Simulation summary

r²SCAN run on YCu6O8 [Fm-3m], N substituting for O, 1 in 32 finished: average DOS within approximately ±0.4 eV of the Fermi level = 0.434 states/eV per atom
MACE-MPA-0 (machine-learned potential) run on tetragonal SrCaGe [P4/nmm, No. 129] finished: heat of formation = -0.57 eV atom⁻¹
MACE-MPA-0 (machine-learned potential) run on hexagonal lanthanum aluminum germanide [P6̄m2, No. 187], neutral V_Al center, 24-atom supercell, referenced to the pure elements finished: energy of formation = 0.44 eV
HSE06 run on rhombohedral In₅N₄P [R3m, No. 160] finished: average DOS within approximately ±0.2 eV of the Fermi level = 0.053 states/eV per atom
rev-vdW-DF2 run on tetragonal Ca₂PdH₄ [I4/mmm, No. 139], (100) facet, 8.8-Å-thick slab (remark: doubtful: it includes the strain energy of another functional's geometry) finished: γ_surf = 1.09 J/m^2
HSE06 run on tetragonal Pd₄CuAl₃ [P4/mmm, No. 123], neutral V_Pd center (8-fold site), 32 atoms/cell finished: average DOS within approximately ±0.4 eV of the Fermi level = 0.258 states/eV per atom
r2SCAN+SOC run on CaIr2B2 [Fddd], (010) surface, 6.9 Å film finished: average DOS within approximately ±0.2 eV of the Fermi level = 0.402 states/eV per atom
PBEsol run on rhombohedral HfTaCN [R3̄m, No. 166], (112̄0) facet, 7.9-Å-thick slab finished: average DOS within approximately ±0.2 eV of the Fermi level = 0.504 states/eV per atom
PBEsol run on TaMo3Ge7Si [Pm], Hf substituting for Mo (next to 9 Ge), 1 in 6 finished: average DOS within approximately ±0.4 eV of the Fermi level = 0.344 states/eV per atom
LDA run on monoclinic Sn₃Ge₄Si₅ [Pm, No. 6], B_Si center (site 3 of 5), sublattice concentration 1/10 (remark: doubtful: it includes the strain energy of another functional's geometry) finished: energy of substitution = 1.05 eV
r²SCAN run on monoclinic Ba₂Cu₃AgO₄ [C2/m, No. 12] finished: calculated density = 6.218 g/cc, average nearest-neighbor distance ⟨d_NN⟩ = 2.003 Å, cell length a = 11.59 Å, unit-cell parameter b = 5.676 Å, unit-cell parameter c = 5.860 Å, conventional unit cell angle β = 118.0 degrees
PBEsol run on hexagonal HfZrNbN₃ [P6̄m2, No. 187], Sn_Hf center, sublattice concentration 1/8 finished: average DOS within approximately ±0.4 eV of the Fermi level = 0.289 states/eV per atom
PBEsol run on CdHfF₆, film, in (001) orientation,, around 8 Å in thickness finished: VBM depth below vacuum = 9.88 eV
PBEsol run on LaScPd2Ga2 [P-3m1] finished: average volume per atom = 19.4 Å^3/atom
r²SCAN run on CaRhCu4 [F-43m], Ni substituting for Cu, 1 in 16 finished: average DOS within approximately ±0.4 eV of the Fermi level = 0.435 states/eV per atom
HSE06+D3(BJ) run on trigonal SnNbVS₆ [P3m1, No. 156], P_S center (site 5 of 6), doped with 4.17% phosphorus (remark: doubtful: the cells may differ in a second way, such as a distortion that only some of them made, so their differences needn't come from the stated change) finished: total magnetization of the cell = 4.999 μ_B, maximum atom-resolved spin moment = 1.445 μ_B